- TiMoVO6 (space group P42nm): PBEsol average DOS within approximately ±0.4 eV of the Fermi level 0.434 states/eV per atom
- Pd3NiSe8 (space group C2/m), S substituting for Se (site 2 of 3), 1 in 24: HSE06+D3(BJ) average DOS within approximately ±0.4 eV of the Fermi level 0.295 states/eV per atom
- orthorhombic Sr3Al2SnGe (space group #44), neutral missing Ge atom (VGe), supercell of 35 atoms: PBEsol average DOS within approximately ±0.4 eV of the Fermi level 0.442 states/eV per atom
- orthorhombic V3Cr3Mn2 (space group #47), neutral missing vanadium atom (Va_V) (site 3 of 3), supercell of 32 atoms: rev-vdW-DF2 average DOS within approximately ±0.4 eV of the Fermi level 0.784 states/eV per atom
- rhombohedral Y8GeAs3Te3 (space group #166), neutral N interstitial (N_i), supercell of 30 atoms: r2SCAN average DOS within approximately ±0.4 eV of the Fermi level 0.331 states/eV per atom
- Ge2SbSe3 (space group P-1): rVV10 average DOS within approximately ±0.4 eV of the Fermi level 0.238 states/eV per atom
- TaMoCo4 (space group C2/m), neutral Ta-on-Co antisite (site 3 of 3), 36-atom cell: PBEsol (remark: doubtful: it relaxed to a cell whose proportions differ from the given one's by over 8%) average DOS within approximately ±0.4 eV of the Fermi level 1.357 states/eV per atom, DOS spin polarization near EF -2.76 %, net μ_spin per cell 1.856 Bohr magnetons, maximum spin magnetic moment on a single atom 0.176 Bohr magnetons
- tetragonal AgSn2 (space group #139): r2SCAN+SOC average DOS within approximately ±0.4 eV of the Fermi level 0.372 states/eV per atom
- hexagonal LaZnSi (space group #194), neutral Zn interstitial (Zn_i), supercell of 24 atoms: r2SCAN+SOC average DOS within approximately ±0.4 eV of the Fermi level 0.407 states/eV per atom
- rhombohedral PtAuBi2 (space group #166), neutral missing Bi atom (VBi), supercell of 28 atoms: TPSS average DOS within approximately ±0.4 eV of the Fermi level 0.494 states/eV per atom
- Nb3W2Mo (space group P4mm): vdW-DF3-opt1 average DOS within approximately ±0.4 eV of the Fermi level 0.654 states/eV per atom
- tetragonal ScZn2Ga (space group #123): HSEsol average DOS within approximately ±0.4 eV of the Fermi level 0.442 states/eV per atom